Simulation summary

1. Ge1 O2 (No. 87): r2SCAN formation energy -1.77 eV per atom [experimental value: Ge1 O2 (hexagonal, P3121): formation enthalpy -551 kJ/mol (298 K)]
2. As5 Fe4 Se3 (No. 1): r2SCAN total magnetic moment per atom 0.02 Bohr magnetons per atom
3. Ga7 Na3 Pt4 (No. 71): r2SCAN rigidity modulus 32 GPa, tensile modulus 81 GPa
4. B5 Be1 Ta3 (No. 189): r2SCAN formation energy -0.72 eV per atom
5. Cr1 Cu1 O4 (No. 2): r²SCAN+U+rVV10 K0 61 GPa
6. Ca3 Co8 Ge8 K1 Na1 (No. 107): r²SCAN+rVV10 (remark: the magnetic order is undecided) total magnetic moment per atom 0.00 Bohr magnetons per atom
7. Gd1 O6 Rb3 Sc2 (No. 122): HSE06 theoretical band gap Eg 4.66 eV
8. LaSi2 (P6/mmm): r2SCAN K0 82 GPa
9. TiGeF6 (P213): r2SCAN formation energy -3.09 eV per atom
10. TbYSb2 (P-3m1), (01-12) surface: r²SCAN+rVV10 surface energy γ 1.11 J/m^2
11. C16 Ca4 Hg2 K1 Tl1 (No. 12): r²SCAN+rVV10 formation energy -0.15 eV per atom
12. Mg23ZnSb4As4N8 (P4/mmm): HSE06 theoretical band gap Eg 1.63 eV
13. Os1 P1 Ru1 (No. 62): r2SCAN formation energy -0.18 eV per atom
14. Se2 Y1 (No. 129): r2SCAN K0 82 GPa
15. Al2 C1 S1 (No. 33): r²SCAN+rVV10 K0 121 GPa
16. La1 Mg1 Sn1 (No. 62): r2SCAN volume per atom 28.4 Å³ per atom
17. La8 N1 Na7 S14 (No. 8): r2SCAN calculated density 3.82 g/cm³, formation energy with respect to competing phases 19 meV/atom, energy of cohesion 4.92 eV per atom
18. In4S3 (Pnnm): a learned potential, on slabs that it relaxed and DFT didn't area-weighted surface energy of the Wulff shape (MLIP-relaxed slabs, no DFT relaxation) 0.52 J/m^2, percentage area of the dominant form in the equilibrium habit, from slabs optimised with a machine-learned interatomic potential and not DFT 28 %, flatness of the Wulff polyhedron based on surface slabs relaxed only with a machine-learned force field 1.24, equilibrium morphology elongation (slabs optimised with an ML potential, not with DFT) 1.27, sphericity Ψ of the Wulff construction from slabs optimized with a machine-learned interatomic potential and not with DFT 0.92
19. Ru2 Si3 (No. 60): r²SCAN+rVV10 K0 221 GPa
20. B2 C6 Tl1 (No. 191): r2SCAN K0 99 GPa
21. Nb3 O6 Y1 (No. 182): r2SCAN total magnetic moment per atom 0.00 Bohr magnetons per atom
22. Ba1 Ni1 O2 (No. 63): r2SCAN formation energy -2.06 eV per atom
23. VTe3 (Cmcm), (041) surface: r²SCAN+rVV10 surface energy γ 0.29 J/m^2
24. Ge1 Li2 S4 Zn1 (No. 7): r2SCAN total magnetic moment per atom 0.00 Bohr magnetons per atom
25. O3 Pt1 Sr1 (No. 148): r2SCAN K0 134 GPa
26. Cl2 La2 O7 Sb2(11-1) (No. 12): r2SCAN ionization potential (IP) 7.44 eV
27. MgZnAl4O8 (R-3m), gap: G0W0, wavelength: 193, thickness: 500: r²SCAN with independent particles and G0W0's gap, at long wavelengths zero-frequency IPA refractive index n(0) 1.65, IPA birefringence Δn(0) in the static limit 0.000
28. WO3 (P21/c): r2SCAN rigidity modulus 48 GPa, tensile modulus 108 GPa
29. Cu2 Na1 Si2 (No. 139): r2SCAN rigidity modulus 32 GPa, tensile modulus 86 GPa
30. Al1 Ir1 Y6 (No. 26): r2SCAN calculated density 5.47 g/cm³, formation energy with respect to competing phases 51 meV/atom, energy of cohesion 4.81 eV per atom, density of states at the Fermi level 0.71 per eV per atom
31. C19 Sc8 Ti13 (No. 143): r2SCAN calculated density 4.28 g/cm³, energy of cohesion 6.71 eV per atom, density of states at the Fermi level 0.261 per eV per atom
32. AlO(OH) (Cmc21): HSE06 theoretical direct gap Eg^dir 7.34 eV